Simulation summary

The reaction Mo(cht)(CO)3 → Mo(cht)(CO)2* + CO (Mo(cht)(CO)3 = tricarbonyl(cycloheptatriene)molybdenum) on methylated amorphous SiO₂ as a model for SiOCH, with 2.8 Si–CH₃ nm⁻² and 1.4 OH nm⁻² (lateral cell area 1.45 nm², under 10 Pa of gas) was studied in transition-state theory on r²SCAN+rVV10 (remark: this method missed its lab check on sticking probabilities; one patch of a glass that a learned potential made; the slab may have a lower form; with estimated vibrations), where its Arrhenius activation energy for reaction from the adsorbed state (250 °C) equals 1.72 eV, its log10 of the first-order pre-exponential factor for reaction of the adsorbed species in s⁻¹ at 250 °C equals 13.2, its log10 k_fwd (k_fwd in s⁻¹, adsorbed reactant) at 250 °C equals -3.3, its base-10 logarithm of the reverse rate coefficient in s⁻¹ at 250 °C equals 11.6 and its log10 of the reactive sticking coefficient at 250 °C equals -15.0.